According to DFT-r2SCAN, the Cl4 Pa1 (001) surface [I41/amd] (13.1 Å thick film) has an electron affinity of 4.87 eV.